DFT results

1. tetragonal Mg5Rb5CsBr2Cl14 (space group I4mm, No. 107): HSE06 calculated band gap 5.68 eV
2. Ga36AsN35 (space group Pm): HSE06 calculated band gap 0.00 eV
3. trigonal Fe14Ca4O25 (space group P321, No. 150): r2SCAN+U shear modulus 68 GPa, Young's modulus 178 GPa
4. tetragonal Au2Ti(001) (space group I4/mmm, No. 139), slab: large: r2SCAN adsorption energy of F by r2SCAN -1.43 eV
5. orthorhombic CoWB(210) (space group Pnma, No. 62), slab: large: RPBE adsorption energy of H by RPBE -0.72 eV
6. triclinic MoGa7In8F32 (space group P-1, No. 2): r2SCAN volume 14.9 Å³/atom
7. rhombohedral HfLuLi2N3 (space group R3m, No. 160): r2SCAN volume 10.9 Å³/atom
8. cubic GaNi2O4(100) (space group Fd-3m, No. 227): r2SCAN adsorption energy of OH by r2SCAN -0.35 eV, adsorption energy of OOH by r2SCAN 3.90 eV, adsorption energy of OH less that of OOH by r2SCAN -4.25 eV
9. orthorhombic Al6ZnRu5 (space group Immm, No. 71): r2SCAN bulk modulus 197 GPa
10. orthorhombic RuV5 (space group Cmmm, No. 65): r2SCAN shear modulus 61 GPa, Young's modulus 168 GPa
11. orthorhombic CuDyPbSe3 (space group Pnma, No. 62): HSE06 (remark: 4f levels left out) calculated band gap 2.08 eV
12. triclinic VHgO3 (space group P-1, No. 2): r2SCAN+rVV10 shear modulus 25 GPa, Young's modulus 67 GPa
13. monoclinic VRhO4 (space group Cc, No. 9): r2SCAN density 5.84 g/cm³, cohesive energy 5.42 eV/atom
14. BaRu21 (space group P-62m): r2SCAN density 10.72 g/cm³, cohesive energy 5.97 eV/atom, states at Fermi level 1.007 per eV per atom
15. Ga5Al3F22 (space group P1), (001) surface: r2SCAN+rVV10 semilocal ionisation energy 9.45 eV, semilocal electron affinity 4.46 eV
16. orthorhombic VBr3 (space group Fddd, No. 70): r2SCAN+rVV10 density 4.42 g/cm³, energy above competing phases -47 meV/atom, cohesive energy 3.51 eV/atom; vs experiment: VBr3 (BiI3 type, R-3): density = 4.2 g/cm³ (298 K, pycnometer); VBr3 (R-3): cohesive energy = 3.36 eV per atom (heats of formation)